Formula  Symmetry  Case  Functional  Remark  Result
TiReS3Se  P3m1, No. 156  -  rVV10  -  ΔEf -0.78 eV per atom
yttrium tantalum oxide YTaO4  C2/m, No. 12  -  r2SCAN  -  mean distance between the yttrium site and the 6 closest atoms 2.270 angstrom
Mo6CoCu intermetallic  Pm-3, No. 200  -  HSE06  -  calculated electronic band gap 0.00 eV
B4N3P  Cm, No. 8  biaxial ε∥ = -1.5%, (001) plane  GFN1-xTB (tight binding)  -  calculated electronic band gap 3.35 eV
RuZn2 intermetallic  P4/mmm, No. 123  -  r2SCAN  doubtful  density of states N(E) averaged over approximately EF ± 0.2 eV 0.546 states/eV per atom; average band velocity magnitude at EF 3.928 10⁵ m/s
CuPS  Pnma, No. 62  -  PBEsol+D3(BJ)  -  density of states N(E) averaged over approximately EF ± 0.4 eV 0.109 states/eV per atom
LiMoOsAl intermetallic  F-43m, No. 216  biaxial ε∥ = +2.4%, (001) plane  HSE06  -  lowest ω_opt(Γ) (< 0 if imaginary) 158.2 cm⁻¹
zirconium cobalt phosphide ZrCo2P2  P-3m1, No. 164  P = 1.5 GPa  HSE06  -  V/N 13.5 Å³/atom
Ba3Br5Cl  Amm2, No. 38  -  r2SCAN  -  ΔEf -2.69 eV per atom
half-Heusler TiPtGe  F-43m, No. 216  uniaxial strain ∥ [111]: -1%  PBEsol  -  V/N 17.2 Å³/atom
iron nickel telluride FeNi2Te4  C2/m, No. 12  -  r2SCAN  -  lowest ω_opt(Γ) (< 0 if imaginary) 59.21 cm⁻¹
silver mercury gallium telluride AgHg2GaTe4  I-42m, No. 121  -  r2SCAN+D3(BJ)-ATM+SOC  -  calculated electronic band gap 0.00 eV